Task: estimate the r²SCAN+rVV10 result for HfGeTe [P4/nmm].
Answer: monolayer ionization potential 4.72 eV, vacuum potential step across an isolated monolayer 0.00 eV, calculated bandgap difference ΔEg (isolated layer minus bulk crystal) 0.00 eV, areal magnetization of an isolated monolayer 0 μB per nm² and exfoliation energy 27.2 meV/Å^2